ωB97M-V/SMD//B3LYP-D4 with 12 explicit outer waters run on conversion of [Ge(C3H2O4)(OH)3(H2O)]⁻ by C3H4O4 into [Ge(C3H2O4)2(OH)(H2O)]⁻ plus 2 H2O in aqueous solution, ligand, in any protonation state: malonate (remark: not checked against measurements, and ωB97M-V/SMD's mean absolute error on binding constants is 2.5 log units) finished: log K value for the reaction at 25 °C = 6.2, ΔrG⦵(25 °C) = -35.2 kJ mol⁻¹
DFT-r2SCAN run on layered hexagonal (held flat) Zn0.67Mg0.33O with uncompensated vacancies on 4.17% of the O sites, stress-free, one quasi-random Zn32Mg16O46 cell (remark: not checked against measurements) finished: E − Ewz = 64.9 meV per formula unit
r²SCAN + Landauer transport run on Ni substituting for Ru at the Σ7 (321)[-111] symmetric tilt grain boundary in CsCl-type RuAl, 3.0 solute atoms per nm² (remark: this method missed its lab check on pure metals' clean boundaries; may not be converged) finished: additional specific resistance due to the solute = -0.22 fΩ m², RA = 0.901 fΩ m², average electron reflection coefficient = 55.2 %, Landauer conductance per unit cross-sectional area = 0.6128 ×10¹⁵ S/m²
LC-ωPBE-D3(BJ)/SMD//B3LYP-D4 run on aqueous Sn-O scission with HF as the etching species (SnF3-OSn(OH)3 cluster for SnO2), 3 further explicit waters, etchant at 1 mol/L, a path on which the metal first binds the new group (remark: this method missed its lab check; the change with temperature is unreliable; the metal has fewer neighbors than in many solids, so may react far more easily than its film; the metal may hold too few waters; ωB97M-V's barriers on metals are below measured ones; forms with a further bridge, which can be much lower, were left out) finished: log₁₀(k_TST/s⁻¹) per bond (80 °C, [etchant] = 1 M) = 2.4
HSE06-D3(BJ)//r²SCAN+rVV10 run on clean Si(001)-2×1, strained by +3.0% in its plane, neutral C atom on Si's site, 2.51 nm² cell (remark: a bare dimer is flat rather than buckled in some state; its electronic state is in doubt; its k-points omit Γ, so the gap may be too wide; on this stretched face a flat dimer may be lower) finished: calculated HOMO–LUMO gap of the slab with C in the first atomic layer = 0.57 eV, slab HOMO level with C in the outermost atomic layer, relative to vacuum = -5.20 eV, slab LUMO energy with C in the top atomic layer, vacuum-referenced = -4.63 eV, calculated slab gap (with surface states) for C in the second atomic layer = 0.55 eV, E_HOMO (vs. vacuum), C in the first subsurface atomic layer = -5.21 eV, vacuum-aligned LUMO of the slab with carbon in the second atomic layer = -4.65 eV
DFT-r2SCAN run on Ta4N3 (space group I4/mmm), Zr(Ta) center, vacancy-ordered rock-salt structure, the lowest of the inequivalent sites finished: Bader charge on Zr = 1.76 e, Zr site moment, m(Zr) = 0 μ_B, trace of the relaxation volume tensor = 2.9 Å3, minimum Zr-N distance = 2.24 Å
DFT-r2SCAN run on alpha-quartz SiO2 (space group P3_221), (F(i) + N(O)) complex, net spin 1 μB at charge +1 and 0 μB at charge 0 (remark: such energies were too low in their lab check) finished: Eem for electron capture at q = +1 (vertical, if radiative) = 4.21 eV, vertical optical ionization energy, hole to the valence band, initial charge state +1 = 2.39 eV
DFT-r2SCAN run on WSi2 (space group I4/mmm), Hf migration by the vacancy mechanism, on W's site, paired with a vacancy of W (remark: not checked against measurements; may not be converged with the cell's size) finished: solute–vacancy binding energy (positive = attractive) = 0.09 eV
r²SCAN molecular dynamics run on HfO2(-111) (monoclinic, clean surface), one impact of a neutral 25 eV F atom, incident along the normal, on a line that passes 0.80 Å from O 1.2 Å below the top and 1.59 Å from Hf 1.2 Å below the top, slab at 0 K, depths below the host's highest atom, negative above it (remark: one trajectory, not a mean) finished: instantaneous separation r between the projectile and its nearest neighbour at 0.6 fs = 3.37 Å, instantaneous separation r between the projectile and its nearest neighbour at 4.5 fs = 2.94 Å, instantaneous separation r between the projectile and its nearest neighbour at 8.4 fs = 2.50 Å, instantaneous separation r between the projectile and its nearest neighbour at 12.3 fs = 1.92 Å, instantaneous separation r between the projectile and its nearest neighbour at 16.3 fs = 1.41 Å, instantaneous separation r between the projectile and its nearest neighbour at 21.2 fs = 1.29 Å
r²SCAN+rVV10 run on unsupported 8-cation-layer Hf0.5Zr0.5O2 (110) slab cleaved from the monoclinic P21/c phase, Hf and Zr in alternate planes, with 1 × (O added as a peroxide) on each face per 38 Å² cell (remark: not checked against measurements) finished: average metal–oxygen bond distance for O bonded to 3 cations on the side with the lower vacuum level = 2.12 Å, average Bader charge of 3-fold cation-coordinated oxygen at the lower-vacuum-level surface = -1.30 e, mean bond length of peroxide O bound to 2 cations (at the face with the lower vacuum level) = 2.21 Å, mean Bader charge of peroxide O bound to 2 cations (at the face with the lower vacuum level) = -0.69 e
rev-vdW-DF2 run on Mo(acac)3 adsorbed on Mo(110) precovered with 8.0 CO per nm², 1.75 nm² cell, acac: acetylacetonate finished: net QTAIM charge on the adsorbate = -0.69 e, ΔΦ (after minus before adsorption) = -1.71 eV, highest harmonic wavenumber of the adsorbate = 3123 cm^-1
RPBE//rev-vdW-DF2 run on reaction (EtCp)* → cyclo[C(CHCH3)CHCHCHCH]* + H* on Al-terminated Ni2Al3(10-11) finished: forward barrier Ea,fwd, referenced to the adsorbed reactant = 1.13 eV
ωB97M-V/C-PCM//B3LYP-D4 run on the aqueous oxidation of the Si-Si bond of Si(NH2)3-SiH3 (a cluster model of silicon-rich nitride) by peracetic acid, 3 further explicit waters, etchant at 1 mol/L, multistep oxidation (remark: this method missed its lab check) finished: free energy of activation ΔG_act (25 °C, max. rise from reactants or any prior minimum) = 46.2 kJ mol⁻¹, log₁₀(k_TST/s⁻¹) per bond (25 °C, [etchant] = 1 M) = 4.7
B2GP-PLYP-D3(BJ)//ωB97X-D3(BJ) run on gas-phase dissociative ionization e⁻ + YCl2(NMe2) → YCl(NMe2)⁺ + Cl + 2 e⁻ (remark: not checked against measurements) finished: thermodynamic energy threshold E_thr at 0 K = 11.15 eV
ωB97M-V/SMD//B3LYP-D4 run on second transition state in the aqueous cleavage of the Y-O bond of Y(OH)2(H2O)-OSi(OH)3 (a cluster model of a silicate of Y) by HF with H3O⁺, 3 further explicit waters, etchant at 1 mol/L, its parts already together, a path on which the metal first binds the new group; at this point: Y-O breaks finished: Y–O(leaving group) Wiberg bond index = 0.11, IAO-derived charge of the yttrium center = 1.48 e, IAO-derived partial atomic charge on the O being displaced = -1.05 e
DFT-r2SCAN run on amorphous indium gallium oxide with an atomic In:Ga ratio of 1:2, O atom (bonded to 1 In and 2 Ga; 3.02 Å from the defect) at an O vacancy holding one H (charge -1; as H on metal; the missing O was bonded to 3 Ga; nearest metals Ga at 2.0 Å, Ga at 2.0 Å, Ga at 2.6 Å, In at 3.2 Å and Ga at 3.3 Å) (remark: such values missed their lab check; a learned potential made the glass; metals trap two of the electrons, and in HSE06 such forms are almost never as stable as charge +1) finished: ¹⁷O quadrupole coupling C_Q (eQV_zz/h) = 5.62 MHz, ηQ = 0.46
harmonic transition-state theory on RPBE//rev-vdW-DF2 run on reaction Ru(CH3)Cp(CO)2* + O* → Ru(CH3)Cp(CO)* + CO2* on Ru(0001) precovered with 10.1 O per nm², 1.59 nm² cell (remark: the barrier may be too high, as the path starts above the reactants' lowest state; the barrier may be too low, as DFT didn't follow the whole path; DFT didn't follow the whole path; may be too fast, as any rise to the separated fragments isn't counted) finished: log10 of the forward rate constant in s⁻¹ at 200 °C, per site at unit coverages = 5.0, log10 of the forward rate constant in s⁻¹ at 300 °C, per site at unit coverages = 6.6, log10 of the forward rate constant in s⁻¹ at 400 °C, per site at unit coverages = 7.8
B2GP-PLYP-D3(BJ)//ωB97X-D3(BJ) run on gaseous Pt(CO)2(NCMe), name: (acetonitrile)dicarbonylplatinum (remark: not checked against measurements; the ion may have a lower form) finished: EA_ad (anion is a loosely bound fragment complex) = 0.91 eV
PBE0-D3(BJ)//ωB97X-D3(BJ) run on the gas-phase silylation HfCl4 + Si2Cl6 → Hf(SiCl3)Cl3 + SiCl4 (remark: not checked against measurements; an atom bridges the metal and another atom in the product) finished: ΔHr(T = 298 K) = 105.4 kJ mol⁻¹
DFT-r2SCAN run on extra Ge atom in porous organosilicate glass (SiCOH) with two methyl groups to three Si, charge +1, mean over cells' lowest sites (remark: the glass is a bond-switching model) finished: Bader charge on the Ge atom = 0.76 e, net spin magnetization = 1 μ_B
vdW-DF2 run on Si2H6 on the clean TiN(111) surface, Ti-terminated, coverage 1.08 per nm², intact (remark: at best metastable, as a reacted form is lower in r2SCAN+rVV10) finished: shortest bond from adsorbate H to surface Ti = 1.82 Å
ωB97M-V/C-PCM//B3LYP-D4 run on etch reaction of SiH2F-SiH3 with NH4⁺/F⁻ (silicon cluster model, Si-Si bond breaking, aqueous), 3 further explicit waters, etchant at 1 mol/L, its parts already together, associative path (remark: this method missed its lab check) finished: free energy of the pre-reaction complex with respect to the isolated reactants at 25 °C = 27.0 kJ mol⁻¹, G(first intermediate, adduct) − G(separated reactants) at 25 °C = -0.6 kJ mol⁻¹, Gibbs energy of the second transition state relative to the separated reactants (Si-O forms and Si-Si breaks, 25 °C) = 63.6 kJ/mol, ΔG of the second intermediate vs. separated reactants (bond broken, new group bound to the center, 25 °C) = 48.9 kJ mol⁻¹, free energy of the third transition state (2 hydrogen transfers) relative to the isolated reactants at 25 °C = 54.4 kJ mol⁻¹, ΔGPC relative to isolated reactants (T = 25 °C) = -111.0 kJ mol⁻¹
DFT (LDA) run on HfO2:(Ca,Ta) in the polar Pca2₁ phase, on 6.25% and 12.5% of cation sites respectively, stress-free, one quasi-random Hf26Ta4Ca2O64 cell, lowest unconstrained path found for polarization reversal in 32 formula units (remark: not checked against measurements) finished: ΔEsw (switching barrier) = 45.9 meV per formula unit
r²SCAN+rVV10 with HSE06 band edges run on Ge4SeS3 (space group P-1), Pd(Ge) center, an ordered alloy, on the 2i site with 2 S + 1 Se neighbours at a mean 2.48 Å, with the pure elements as reservoirs (remark: not checked against measurements) finished: midgap formation energy = 0.39 eV, defect charge state q (EF at midgap) = -1 e
DFT-r2SCAN run on amorphous indium zinc oxide with an atomic In:Zn ratio of 1:3, O atom (bonded to 3 In and 1 Zn at 1.95 to 2.31 Å), defect-free, quenched sample 7 (remark: such values missed their lab check; a learned potential made the glass) finished: ¹⁷O quadrupole coupling C_Q (eQV_zz/h) = 2.46 MHz, ηQ = 0.69
r²SCAN with a full core hole run on amorphous In-Ga oxide (In:Ga = 1:1), random O atom, defect-free (remark: such values missed their lab check; a learned potential made the glass) finished: centre of gravity of the oxygen K-edge X-ray absorption from 528 to 548 eV, with 1 eV broadening and the energy scale set by the measured ZnO peak, largest of 64 site values = 539.03 eV, 1σ scatter in the centre of gravity of the oxygen K-edge absorption among 64 sites = 0.27 eV, centre of gravity of the oxygen K-edge absorption spectrum in the range 528–548 eV (broadened by 1 eV, calibrated to the experimental ZnO peak), mean for the 15 sites with 2 In and 1 Ga nearest neighbours = 538.54 eV, centre of gravity of the oxygen K-edge absorption spectrum in the range 528–548 eV (broadened by 1 eV, calibrated to the experimental ZnO peak), mean for the 12 sites with 2 In and 2 Ga nearest neighbours = 538.64 eV, mean O K-edge centroid energy for O bonded to 3 In (7 sites, 528–548 eV window, 1 eV broadening, calibrated against the experimental ZnO peak) = 538.17 eV, centre of gravity of the oxygen K-edge absorption spectrum in the range 528–548 eV (broadened by 1 eV, calibrated to the experimental ZnO peak), mean for the 6 sites with 3 In and 1 Ga nearest neighbours = 538.41 eV
DFT-HSE06 run on α-Al2O3, (Si(Al) + La(Al)) complex, charge 0, spin 1/2, about C1 symmetry, nucleus: Al with 6 O at 1.71 to 2.05 Å, 3.91 Å from the atom with the most spin (remark: this charge is never the stable one) finished: ²⁷Al CQ = -14.3 MHz, quadrupolar asymmetry parameter ηQ = 0.26, net spin within the atom's Voronoi cell = 0.010 electrons, s contribution to the site's PAW-sphere spin magnetisation = 0.005 electrons, Np↑ − Np↓ in the atom's PAW sphere = 0.005 electrons, d contribution to the site's PAW-sphere spin magnetisation = 0.002 electrons
optB86b-vdW run on an antiparallel bilayer of GaSe-type InTe in AbbA BaaB stacking, sites lettered from the bottom, anions in capitals (remark: not checked against measurements) finished: vacuum-aligned VBM (upper-side vacuum) = -5.244 eV, E_CBM − E_vac (top side) = -4.288 eV
r²SCAN ΔSCF on r²SCAN+rVV10 geometries run on pristine wurtzite ZnO(10-10), C atom (in C3H9Si; bonded to 3 H and Si; C-Si 1.88 Å) of reacted SiMe3Cl (split into C3H9Si (on O) and Cl (on Zn)), coverage 0.75 per nm² (remark: its lab check passed, but had no case like this; other products may be lower) finished: C 1s core ionization energy (relative to the vacuum level of the surface with no adsorbate, calibrated using one experimental peak) = 289.41 eV
harmonic transition-state theory on RPBE//rev-vdW-DF2 run on MoBr4* dissociation into MoBr3* and Br* on the Si-terminated (112) surface of tetragonal MoSi2 with 5.6 preadsorbed I atoms per nm², 1.24 nm² cell (remark: the surface itself rearranges; the layer rearranges into a higher form than its reference, and a lower one may exist; the search may have missed a lower arrangement of the layer; may be too fast, as any rise to the separated fragments isn't counted) finished: base-10 logarithm of the reaction probability per incident gas molecule at 300 °C, if not blocked by the layer = -40.6
DFT-HSE06 run on N on O's site near the interface of amorphous Al2O3 on amorphous In3GaZn2O8, 0.2 Å into the amorphous Al2O3 from interface 1, at a site bonded to 3 Al (remark: one site in one model; a metastable level; this method missed its lab check) finished: trap energy ET − EV for the +1/0 transition, with respect to the a-In3GaZn2O8 valence band = 1.67 eV, Ec − E(+1/0), amorphous In3GaZn2O8 = 0.59 eV, trap energy ET − EV for the +1/0 transition, with respect to the a-Al2O3 valence band = 1.51 eV, Ec − E(+1/0), amorphous Al2O3 = 3.93 eV, trap energy ET − EV for the 0/-1 transition, with respect to the a-In3GaZn2O8 valence band = 1.39 eV, Ec − E(0/-1), amorphous In3GaZn2O8 = 0.87 eV
DFT-r2SCAN run on In-Ga-Zn oxide (amorphous, 1:1:4 metal atomic ratio), O atom (bonded to 1 In and 3 Zn at 1.90 to 2.34 Å), defect-free, quenched sample 5 (remark: such values missed their lab check; a learned potential made the glass; the sign means little, as η is near 1) finished: ¹⁷O quadrupole coupling C_Q (eQV_zz/h) = 3.81 MHz, ηQ = 0.96